PBEsol on r²SCAN geometries run on TaB2 (P6/mmm), In(Ta) center (remark: not checked against measurements) finished: solution energy of In relative to bulk In and bulk Ta = 5.54 eV
r²SCAN+rVV10 run on Ta(NMe2)5 adsorbed on bare θ-TaN(0001), ending in Ta, coverage 1.12 per nm², intact (remark: this method missed its lab check; the surface is metastable, as it has a lower form; at best metastable, as a reacted form is lower in r2SCAN+rVV10) finished: Ead (negative values indicate attraction to the surface) = -2.53 eV
HSE06 run on zinc-blende GaAs (F-43m), Si on As's site next to a vacancy of As, charge +1, spin 1/2, about Cs symmetry, nucleus: Ga with 3 As at 2.45 to 2.46 Å, with the most spin (remark: this charge is never the stable one) finished: ∫(ρ↑ − ρ↓) dV over the atom's Voronoi cell = 0.403 electrons, s contribution to the site's PAW-sphere spin magnetisation = 0.053 electrons, p-orbital spin population in the atom's PAW sphere = 0.171 electrons, Nd↑ − Nd↓ in the atom's PAW sphere = 0.001 electrons
rev-vdW-DF2//r²SCAN+rVV10 run on initially bare ZrN(100), after adsorbing 7.2 F per nm², removal of one surface atom as NF3(g), 0.84 nm² cell (remark: not checked against measurements; an upper bound) finished: energy cost of removal at the easiest site found, with any ligands abstracted from the surface = 15.03 eV
binary-encounter-Bethe (BEB) theory on G0W0 levels//ωB97X-D3(BJ) run on gaseous IrH(PF3)4, name: hydridotetrakis(trifluorophosphine)iridium (remark: not checked against measurements) finished: kiz (Maxwellian, Te = 2 eV) = 4e-16 m³/s, kiz (Maxwellian, Te = 3 eV) = 3.3e-15 m³/s, kiz (Maxwellian, Te = 5 eV) = 2.4e-14 m³/s, kiz (Maxwellian, Te = 10 eV) = 1.5e-13 m³/s
r²SCAN+rVV10 run on MgCp2 adsorbed on bare monoclinic HfO2(-111), coverage 0.76 per nm², intact (remark: partly dissociated, with a bond stretched by over 18%) finished: total Bader charge summed over the adsorbate atoms, net of nuclear charge = 0.33 e, VL shift upon adsorption = -0.23 eV
LAK on r²SCAN geometries run on Ga-Zn-O in the amorphous phase (Ga:Zn at. ratio 1:2), O atom (bonded to 2 Ga and 1 Zn; to 1 Ga and 2 Zn without the defect; 2.63 Å from the defect) at an O vacancy holding one H (charge -1; as H on metal; the missing O was bonded to 1 Ga and 2 Zn; nearest metals Zn at 1.4 Å, Ga at 1.6 Å, Zn at 2.3 Å, Zn at 3.2 Å and Zn at 3.3 Å) (remark: such values missed their lab check; a learned potential made the glass; metals trap two of the electrons, and in HSE06 such forms are almost never as stable as charge +1) finished: ¹⁷O quadrupole coupling constant (C_Q) = 4.14 MHz
RPBE on r²SCAN+rVV10 geometries run on a shorted capacitor of polar (Pca21) Hf0.5Zr0.5O2 (111) between Pt(111) electrodes, 6 cation planes thick, ordered alloy, fcc Pt strained to fit the film, abrupt single-domain model, polarization counted from cubic fluorite, with Ta in place of all the outermost cations and 1/2 O added for each outermost cation at its top interface, polarized toward the top interface (remark: the same calculation in HSE06 missed its lab check; an electrode reconstructed) finished: electron Schottky barrier height with polarization pointing away from the interface = 2.04 eV, Schottky barrier for electrons ΦBn (P toward the contact) = 1.82 eV, φBp at the interface where P points from the electrode into the film = 2.09 eV, hole Schottky barrier height with polarization pointing toward the interface = 2.31 eV
RPBE//rev-vdW-DF2 run on the reaction SiCl4* → SiCl3* + Cl* on Ru/Si-terminated CsCl-type RuSi(110) precovered with 14.4 Si per nm², 0.97 nm² cell (remark: the surface itself rearranges; DFT didn't follow the whole path) finished: activation energy of the reverse reaction from the separately adsorbed products = 1.75 eV
r2SCAN run on diffusion of the pair of substitutional Cu and a vacancy on Si sites along the (011) twin boundary in MnP-type NiSi (remark: not checked against measurements) finished: energy barrier to migration along [01-1] = 1.43 eV
HSE06-D3(BJ)//r²SCAN+rVV10 run on a-GaF3, reaction Ga(HCOO)* + F* + HCOOH(g) → Ga(HCOO)2* + HF(g) at a top Ga atom (originally bonded to 5 F), 1.39 nm² cell (remark: not checked against measurements; one site of one small amorphous model) finished: ΔE of ligand uptake = -0.25 eV
RPBE ΔSCF on r²SCAN+rVV10 geometries run on bare Al(111) surface, surface Al atom (bonded to 6 Al, and to O of the adsorbate; 0.3 Å above the adsorbate-free surface's top heavy atom) beside the adsorbed product of the step Cu(acac)2 → Cu(acac)* + acac*, coverage 0.91 per nm² (remark: its lab check passed, but had no case like this; the product may have lower forms) finished: Al 2p3/2 core-level binding energy relative to EF (calibrated against one experimental peak) = 73.25 eV, binding energy offset of the aluminum 2p3/2 photoemission peak from the substrate's own peak = 0.61 eV
PBEsol run on LiRh3 (Imm2) (remark: not checked against measurements) finished: ballistic conductance per unit area across the (001) plane = 1.02 ×10¹⁵ S/m², ballistic conductance per unit area across the (100) plane = 1.38 ×10¹⁵ S/m², ballistic conductance per unit area across the (010) plane = 0.827 ×10¹⁵ S/m², ballistic conductance per unit area across the (110) plane = 1.36 ×10¹⁵ S/m², ballistic conductance per unit area across the (101) plane = 1.30 ×10¹⁵ S/m², ballistic conductance per unit area across the (011) plane = 1.02 ×10¹⁵ S/m²
HSE06 ΔSCF on r²SCAN geometries run on a-InGaZnO4 (low density, 5.53 g/cc), O atom (of a hydroxyl; neighbours In at 2.18 Å (which has 6 O), In at 2.25 Å (6 O); H at 0.967 Å; 0.97 Å from the defect) at interstitial H (charge +1; as a hydroxyl; nearest metals In at 2.7 Å, In at 2.8 Å, In at 3.0 Å, Ga at 3.2 Å and Ga at 3.3 Å) (remark: a learned potential made the glass; includes a lasting rearrangement of the glass; without the cell's charged background, about 0.2 eV higher per unit of positive charge) finished: O 1s XPS binding energy shift vs. the mean over O atoms in the defect-free film = 0.91 eV
ωB97M-V/SMD//B3LYP-D4 run on aqueous scission of the Si-Si bond in SiHF-Si by OH⁻ together with N(CH3)4⁺ on the edge of a 10-atom silicon cage terminated with H, a cluster model of Si (100), 3 further explicit waters, etchant at 1 mol/L, its parts already together, associative path (remark: this method missed its lab check; rough, as its top isn't a saddle) finished: Gibbs free energy barrier at 25 °C (largest rise from the reactants or any preceding minimum) = 23.9 kJ/mol, log10 of the pseudo-first-order Eyring rate constant per bond in s⁻¹ at 25 °C and 1 mol/L preassociated etchant = 8.6
RPBE on r²SCAN geometries run on Nb (Im-3m), diffusion of interstitial Ir (remark: not checked against measurements; activation energies built on it missed their lab check) finished: 3D migration barrier = 0.06 eV
HSE06 run on 3C-SiC (F-43m), Mg on Si's site, net spin 2 μB at charge 0 and 1 μB at charge -1 finished: (0/-1) level relative to the valence band maximum = 0.79 eV, (0/-1) level's depth below the conduction band minimum = 1.43 eV
HSE06 ΔSCF on r²SCAN+rVV10 geometries run on ZrO2(-111) (monoclinic, clean surface), C atom (in C12H29N3Ta; bonded to 3 H and C; C-C 1.52 Å; one of 6 alike) of reacted Ta(NtBu)(NEt2)3 (split into C12H29N3Ta (on O and Zr) and C4H10N (on Zr)), coverage 0.56 per nm² (remark: not checked against measurements; other products may be lower) finished: core-level C 1s binding-energy shift (relative to C bonded to 3 H and C in gaseous Ta(NtBu)(NEt2)3, a mean over 9 such atoms) = 0.49 eV
PBEsol on rescaled r²SCAN geometries run on TiAl (P4/mmm), free-standing 1.71 nm diameter [110] nanowire, indices of the four-atom cell, 40 atoms per repeat, as Al20Ti20 (remark: this method missed its lab check on elements' work functions) finished: work function Φ = 4.24 eV
B3LYP-D4/C-PCM run on the first transition state in the aqueous oxidation of the Si-H bond of Si(OSiH3)(SiH3)2-H (a cluster model of silicon's native oxide) by H2O2 with F⁻, 3 further explicit waters, etchant at 1 mol/L, its parts already together, multistep oxidation; at this point: Si-O forms and 2 H transfers finished: Si–H distance to the leaving group = 1.484 Å, abs(ν_imag) = 542 cm^-1, forming Si–O bond distance = 2.156 Å, ∠(incoming group···central atom–leaving group) = 76 deg
rev-vdW-DF2 run on HCOOH* → COOH* + H* on Ir(111) precovered with 1.9 hfac nm⁻², 1.61 nm² cell, hfac: hexafluoroacetylacetonate finished: r(C···H) of the scissile bond in the transition structure = 1.19 Å, abs(ν_imag) at the TS, rigid slab = 244 cm^-1, net Bader charge of the adsorbate at the transition state = -0.07 e, zero-point energy correction to the forward activation energy = -0.08 eV
HSE06 run on Zn4SeS3 (P-43m), Co(i) center, an ordered alloy (remark: a lower state may be missing; less sure for a partly filled d or f shell; the host's gap may be too narrow; this method missed its lab check) finished: (+2/+1) level relative to the valence band maximum = 0.66 eV, (+2/+1) level's depth below the conduction band minimum = 2.37 eV
r²SCAN on r²SCAN+rVV10 geometries run on Ge(100)-(2×1):H with H–Ge–Ge–H dimers, Mo atom (in Cl2MoO2; bonded to 2 O and 2 Cl, and to Ge of the surface) of reacted MoO2Cl2 (inserted into a surface Ge-Ge bond), coverage 0.78 per nm² (remark: other products may be lower) finished: Bader effective charge of molybdenum in the ground state = 2.17 e
PBEsol + harmonic transition-state theory on rescaled r²SCAN geometries and vibrations run on NbC (Fm-3m), diffusion of interstitial F, at rest F takes a site of C and pushes that atom out, under 1 bar of F2, as if the solution stayed dilute and no compound formed (remark: not checked against measurements; the defect's cell may have distorted, which slightly raises its energy; one saddle of the network is mostly a move of host atoms, with an assumed prefactor) finished: base-10 logarithm of the permeability in atoms per meter per second at 100 °C = -34.2, base-10 logarithm of the permeability in atoms per meter per second at 400 °C = -11.1, base-10 logarithm of the permeability in atoms per meter per second at 800 °C = -0.2